Within HISS, the hydrogen interstitial (H_i) in the vicinity of the monolayer WS2/a-HfO2 interface (5.6 Å inside a-HfO2 from interface 2, coordinated by 1 O (q = +1) or 3 Hf (q = -1)) (remark: one site in one model; a metastable level in HSE06; the H stays a proton, with its electrons on the stack's own atoms; the same calculation in HSE06 missed its lab check) is found to have a transition level above valence band of monolayer WS2 (0/-1) of 0.78 eV.